DFT results

1. In$_{2}$GaPAs$_{2}$ (Imm2), biaxially strained by +1.5% in the (100) plane: DFT-r2SCAN frequency of the lowest Γ-point optical mode (negative values denote imaginary frequencies) 54.34 1/cm
2. NbS2, sheet: DFT-PBEsol frequency of the lowest Γ-point optical mode (negative values denote imaginary frequencies) 215.7 1/cm
3. HgZnS2 (P3m1), +3% uniaxial strain along [11-20]: SevenNet-l3i5 (machine-learned potential) frequency of the lowest Γ-point optical mode (negative values denote imaginary frequencies) 43.42 1/cm
4. Mn6SnGe (P4/mmm): SevenNet-l3i5 (machine-learned potential) (remark: not the ground state) frequency of the lowest Γ-point optical mode (negative values denote imaginary frequencies) 110.9 1/cm
5. NiAs-type MnSe, biaxially strained by +3% in the (0001) plane: PBE+U frequency of the lowest Γ-point optical mode (negative values denote imaginary frequencies) 87.18 1/cm
6. ScTaC$_{2}$ (R-3m), biaxially strained by +1.6% in the (0001) plane: DFT-PBEsol frequency of the lowest Γ-point optical mode (negative values denote imaginary frequencies) 185.8 1/cm
7. Hg$_{2}$ZnSe$_{3}$ (C2): DFT-PBE frequency of the lowest Γ-point optical mode (negative values denote imaginary frequencies) 30.17 1/cm
8. Ge$_{2}$Si (I-4m2), biaxially strained by -1% in the (110) plane: PET-MAD-S 1.6 (machine-learned potential) frequency of the lowest Γ-point optical mode (negative values denote imaginary frequencies) 84.60 1/cm